Simulation summary

Crystal & Space group & Case & Method & Remark & Result & measured \\
\hline
VZnAlGa & I-4m2, no. 119 & 1 + 1 superlattice & vdW-DF & doubtful: it includes the strain energy of another functional's geometry & heat of formation -0.05 eV/atom & - \\
titanium dioxide (TiO$_{2}$) & I4$_{1}$/amd, no. 141 & - & r2SCAN & - & computed VBM–CBM gap 3.76 eV & TiO2 (phase not stated): band gap = 3.01 eV \\